Task: estimate the TM result for the orthorhombic Mo2TaTi (001) surface (#63) (9.0 Å thick film).
Answer: work function φ 4.68 eV

Q: What does PBEsol+D3(BJ) give for rhombohedral HgK2Cs2Sb2 (#166) (remark: doubtful: it includes the strain energy of another functional's geometry)?
A: The ΔE_f is -0.39 eV/atom.

Q: What does LDA give for the monoclinic Ga2SSe2 (010) surface (#8) (11.3 Å thick film) (remark: doubtful: it includes the strain energy of another functional's geometry)?
A: The γ_surf is 0.41 J/m².

Task: estimate the SOGGA result for an I_Se center (next to 3 Cu and 1 Ti) in tetragonal Cu6TiGeSe8 (#119) (on 1 of 16 sublattice sites) (remark: doubtful: it includes the strain energy of another functional's geometry).
Answer: energy of substitution -0.59 eV

Q: What does PET-OMAD-S (machine-learned potential) give for the monoclinic Sn2Pt (001) surface (#14) (12.0 Å thick film)?
A: The γ_surf is 0.75 J/m².

Q: What does HSE06 give for a neutral Vac_Ta center (site 1 of 5) in monoclinic Ta7HfC8 (#10) (32-atom simulation cell, with respect to the elemental phases) (remark: doubtful: it includes the strain energy of another functional's geometry)?
A: The E_f is 4.71 eV.

Q: What does r²SCAN give for the orthorhombic La3PAs2 (001) surface (#71) (12.9 Å thick film)?
A: The E_vac − E_CBM is 3.44 eV.

Task: estimate the MACE-MPA-0 (machine-learned potential) result for a neutral Sc_Zr center in hexagonal Bi2FeZr3Sc3 (#189) (27-atom simulation cell, with respect to the elemental phases).
Answer: E_f -0.11 eV

Q: What does TASK give for the monoclinic SnSrS2 (010) surface (#8) (11.7 Å thick film)?
A: The VBM depth below vacuum is 3.86 eV.

Q: What does r²SCAN+D3(BJ) give for B substituting for Sn in α-SnO (P4/nmm) (1 in 16)?
A: The a-axis length is 3.783 Å, the c-axis length is 4.775 Å, the average distance from the dopant site to its 4 nearest neighbors is 1.730 Å and the atomic volume change ΔΩ/Ω_0 is -0.792 %.

Q: What does HSE06 give for the rhombohedral In2Ta3Se6 (10-11) surface (#155) (15.1 Å thick film)?
A: The DOS near E_F (about ±0.2 eV) is 0.237 states/eV per atom.

Task: estimate the r²SCAN result for monoclinic TiHf2Te6 (#12) (remark: doubtful: it includes the strain energy of another functional's geometry).
Answer: ΔE_f -0.92 eV/atom

Q: What does TPSS give for the (001) surface of PtS2 (Fd-3m) (10.0 Å film)?
A: The E_vac − E_CBM is 5.20 eV.

Task: estimate the PBEsol result for monoclinic AlIn4P4Sb (#8) (remark: doubtful: it relaxed to a cell whose proportions differ from the given one's by over 8%; without LO-TO splitting).
Answer: highest Γ-point phonon frequency 418 cm⁻¹

Q: What does r²SCAN give for Mg8HfZr3Pb4 (I4/mmm)?
A: The DOS near E_F (about ±0.4 eV) is 0.450 states/eV per atom and the enthalpy of mixing ΔH_mix from the P4/mmm end members Mg2HfPb and Mg2ZrPb is -0.573 meV atom⁻¹.

Q: What does r²SCAN give for Y2ZrInO (P4/mmm)?
A: The DOS near E_F (about ±0.4 eV) is 0.658 states/eV per atom.